Q: What does HSE06-D3(BJ)//r²SCAN+rVV10 give for the reaction N-H* + Zr(OMe)4 → N-Zr(OMe)3* + MeOH (first ligand exchange) on β-Si₃N₄(0001) slab with 6.0 NH₂ and 6.0 NH surface sites per nm² (1.50 nm² cell)?
A: The calculated gap of the thin slab with its surface states (before the step) is 4.14 eV, the highest occupied level of the slab (before the step, relative to vacuum) is -4.87 eV, the lowest unoccupied level of the slab (before the step, relative to vacuum) is -0.73 eV, the calculated gap of the thin slab with its surface states (at the transition state) is 4.11 eV, the calculated gap of the thin slab with its surface states (after the step, with any gaseous product gone) is 4.00 eV and the highest occupied level of the slab (after the step, with any gaseous product gone, relative to vacuum) is -4.78 eV.

Q: What does HSE06-D3(BJ)//r²SCAN+rVV10 give for the etch step (*Si)SiBr3 + HBr(g) → *SiH + SiBr4(g) (HBr breaking the last Si-Si back bond; once the site has reacted with 2 HBr) on Si(111) with a single hydrogen atom chemisorbed on each first-layer silicon atom (1.15 nm² cell) (remark: its k-points omit Γ, so the gap may be too wide; may include the relief of strain in an etched pit)?
A: The calculated gap of the thin slab with its surface states (after the step, with any gaseous product gone) is 1.93 eV, the highest occupied level of the slab (after the step, with any gaseous product gone, relative to vacuum) is -5.30 eV and the lowest unoccupied level of the slab (after the step, with any gaseous product gone, relative to vacuum) is -3.38 eV.

Task: estimate the HSE06-D3(BJ)//r²SCAN+rVV10 result for the etch step (*Ge)GeCl3 + HCl(g) → *GeH + GeCl4(g) (HCl breaking the last Ge-Ge back bond; once the site has reacted with 2 Cl2) on Cl-covered Si₀.₅Ge₀.₅(100) surface (2×1, 1 Cl on each dimer atom) (at the Ge that starts bonded to Cl at 2.17, Cl at 2.17, Cl at 2.18 and Ge at 2.57 Å, whose 2.57 Å bond breaks, 1.22 nm² cell) (remark: includes the strain of a crowded layer; its k-points omit Γ, so the gap may be too wide; one random arrangement of the alloy).
Answer: calculated gap of the thin slab with its surface states (before the step) 2.01 eV, highest occupied level of the slab (before the step, relative to vacuum) -6.87 eV and lowest unoccupied level of the slab (before the step, relative to vacuum) -4.85 eV

Task: estimate the HSE06-D3(BJ)//r²SCAN+rVV10 result for the reaction O-AlEt2* + H2O → O-AlEt(OH)* + C2H6 (co-reactant's ligand exchange; following O-H* + AlEt3 → O-AlEt2* + C2H6; the grafted Al is bonded to two O of the surface) on (1̄11) surface of monoclinic ZrO₂, hydroxylated with 4.5 bridging OH per nm² (1.33 nm² cell).
Answer: calculated gap of the thin slab with its surface states (before the step) 4.61 eV, highest occupied level of the slab (before the step, relative to vacuum) -6.59 eV, lowest unoccupied level of the slab (before the step, relative to vacuum) -1.98 eV and calculated gap of the thin slab with its surface states (at the transition state) 4.73 eV

Q: What does HSE06-D3(BJ)//r²SCAN+rVV10 give for the etch step (*Ge)(*GeH)2Ge• + CF4(g) → (*Ge)(*GeH)2GeF + CF3(g) (the dangling bond taking F from CF4) on Ge(110), with one H on each top Ge atom (1.36 nm² cell) (remark: its k-points omit Γ, so the gap may be too wide)?
A: The calculated gap of the thin slab with its surface states (before the step) is 1.14 eV, the highest occupied level of the slab (before the step, relative to vacuum) is -5.04 eV, the lowest unoccupied level of the slab (before the step, relative to vacuum) is -3.90 eV, the calculated gap of the thin slab with its surface states (at the transition state) is 1.33 eV, the calculated gap of the thin slab with its surface states (after the step, with any gaseous product gone) is 2.48 eV and the highest occupied level of the slab (after the step, with any gaseous product gone, relative to vacuum) is -5.36 eV.

Task: estimate the HSE06-D3(BJ)//r²SCAN+rVV10 result for the reaction O-H* + O-GaMe2* → (O)2GaMe* + CH4 (later ligand exchange; following O-H* + GaMe3 → O-GaMe2* + CH4; the grafted Ga is bonded to two O of the surface) on (001) surface of monoclinic HfO₂, hydroxylated with 7.6 bridging OH per nm² (1.06 nm² cell) (remark: may be largely strain).
Answer: calculated gap of the thin slab with its surface states (after the step, with any gaseous product gone) 5.71 eV, highest occupied level of the slab (after the step, with any gaseous product gone, relative to vacuum) -7.37 eV and lowest unoccupied level of the slab (after the step, with any gaseous product gone, relative to vacuum) -1.65 eV

Q: What does HSE06-D3(BJ)//r²SCAN+rVV10 give for the reaction N-H* + GaCl3 → N-GaCl2* + HCl (first ligand exchange) on GaN(10-10), with one NH2 on each top Ga and one H on each top N (0.99 nm² cell)?
A: The calculated gap of the thin slab with its surface states (before the step) is 3.57 eV, the highest occupied level of the slab (before the step, relative to vacuum) is -5.72 eV, the lowest unoccupied level of the slab (before the step, relative to vacuum) is -2.15 eV, the calculated gap of the thin slab with its surface states (after the step, with any gaseous product gone) is 3.58 eV, the highest occupied level of the slab (after the step, with any gaseous product gone, relative to vacuum) is -7.12 eV and the lowest unoccupied level of the slab (after the step, with any gaseous product gone, relative to vacuum) is -3.54 eV.

Task: estimate the HSE06-D3(BJ)//r²SCAN+rVV10 result for the reaction Si-O-H* + LaCp3 → Si-O-La(C5H5)2* + CpH (next cycle's ligand exchange; following O-H* + SiCl4 → O-SiCl3* + HCl and then O-SiCl3* + H2O → O-SiCl2(OH)* + HCl and then O-SiCl2(OH)* + H2O → O-SiCl(OH)2* + HCl and then O-SiCl(OH)2* + H2O → O-Si(OH)3* + HCl; the grafted Si is bonded to one O of the surface) on α-cristobalite SiO₂(101) with a single-silanol density of 4.9 nm⁻² (1.63 nm² cell).
Answer: calculated gap of the thin slab with its surface states (before the step) 7.65 eV, highest occupied level of the slab (before the step, relative to vacuum) -8.90 eV, lowest unoccupied level of the slab (before the step, relative to vacuum) -1.25 eV, calculated gap of the thin slab with its surface states (at the transition state) 3.91 eV, calculated gap of the thin slab with its surface states (after the step, with any gaseous product gone) 4.38 eV and highest occupied level of the slab (after the step, with any gaseous product gone, relative to vacuum) -5.89 eV

Q: What does r²SCAN+rVV10 give for the reaction O-H* + O-AlH2(NEtMe2)* → (O)2AlH(NEtMe2)* + H2 (later ligand exchange; following O-H* + AlH3(NEtMe2) → O-AlH2(NEtMe2)* + H2; the grafted Al is bonded to one O and one OH of the surface) on hydroxylated α-Al₂O₃(0001) surface bearing 15.3 bridging OH per nm² (1.37 nm² cell)?
A: The calculated gap of the thin slab with its surface states (before the step) is 5.02 eV and the calculated gap of the thin slab with its surface states (at the transition state) is 4.66 eV.